Computed values

When rhombohedral B5P3Sb2 (R3m, No. 160) is calculated with r2SCAN, the calculated direct band gap is 1.546 eV.